First-principles data

- the reaction SiN(CH3)2* → N(CH3)2* + Si* on Mo/Si-terminated tetragonal MoSi2(110): harmonic transition-state theory on rev-vdW-DF2 (remark: this method missed its lab check on barriers) 200 °C forward rate constant, log10(k/s⁻¹) 7.3, 300 °C forward rate constant, log10(k/s⁻¹) 8.4, 400 °C forward rate constant, log10(k/s⁻¹) 9.1, log10 of the reverse rate coefficient in s⁻¹ per surface site at 300 °C, for unit coverages of the reacting species 6.8
- reaction Hf(MeCp)N* + H* → HfN* + MeCpH* on Hf/N-terminated HfN(100), MeCpH: 1-methylcyclopentadiene: RPBE//rev-vdW-DF2 (remark: close to its periodic image, so may depend on the cell's size; the path's real top is probably higher; only an estimate, as no saddle converged) reaction barrier referenced to the separately adsorbed reactants 2.03 eV
- an adlayer of atomic C on Ir(100), 1.19 nm² cell: rev-vdW-DF2 (remark: the surface itself rearranges; a forced packing, past saturation) average formation energy per adsorbate with respect to CH$_4$ and H$_2$ gases, 15.9 adsorbates/nm² 2.07 eV
- zinc-blende GaP [F-43m], Cd on Ga's site next to a vacancy of P, charge +1, spin 1/2, about Cs symmetry, nucleus: Ga with 3 P at 2.32 Å, with the most spin, mean of 2 alike: hybrid DFT (HSE06) (remark: this charge is never the stable one) local spin population from Voronoi analysis 0.194 electrons, s contribution to the site's PAW-sphere spin magnetisation 0.007 electrons, p-orbital spin population in the atom's PAW sphere 0.082 electrons, d-orbital spin population in the atom's PAW sphere 0.002 electrons
- cubic CaF$_2$, Cd–vacancy pair moving on the Ca sublattice, path: the lowest for long-range travel, charge -2: DFT (r2SCAN) (remark: a rival form or path lies close; not checked against measurements) diffusion barrier at -1.5% volume change under isotropic (hydrostatic) strain 2.241 eV, diffusion barrier at +1.5% volume change under isotropic (hydrostatic) strain 2.065 eV, migration energy at -2% biaxial strain in the (001) plane for the most favorable orientation 2.098 eV, migration energy at +2% biaxial strain in the (001) plane for the most favorable orientation 1.833 eV, E$_m$ under [110] uniaxial stress at -1% strain (most favourable orientation) 2.086 eV, E$_m$ under [110] uniaxial stress at +1% strain (most favourable orientation) 2.094 eV
- B interstitial at the coincidence interface between tetragonal WSi$_2$(110) and Ta-terminated TaN(0001) (WC structure), interfacial solute density of one atom per 0.71 nm², 4:9 surface cells in coincidence at 0.2°, TaN side strained by 3.1% and 2.3%: DFT-PBEsol (remark: the same calculation in r2SCAN missed its lab check; an idealized interface, with no sites tried inside the TaN; the conductor would break within itself first) solute-induced change in the work of separation per solute atom in the Rice-Wang model, solute on the WSi$_2$ side after fracture (negative = embrittling) 0.14 eV
- beta-Si$_3$N$_4$, point defect Rh$_{Si}$, charge 0, spin 1/2, about Cs symmetry, nucleus: N with 3 Si at 1.72 Å, 4.41 Å from the atom with the most spin: r2SCAN on HSE06 geometries quadrupolar coupling constant C$_Q$ for nitrogen-14 -2.09 MHz, local spin population from Voronoi analysis 0.019 electrons
- reaction Rh(C2H4)2(Cp)* → Rh(cyclo[CCHCHCHCH])(C2H4)2* + H* on Rh(211) precovered with 11.2 H per nm², slab cell with a surface area of 1.78 nm²: harmonic transition-state theory on rev-vdW-DF2 (remark: this method missed its lab check on clean surfaces' barriers; an adsorbate's ring lies on the surface, and has nearly left its metal; an adsorbed state may be short-lived; may be too fast, as any rise to the separated fragments isn't counted) 200 °C forward rate constant, log10(k/s⁻¹) 6.4, 300 °C forward rate constant, log10(k/s⁻¹) 7.5, 400 °C forward rate constant, log10(k/s⁻¹) 8.3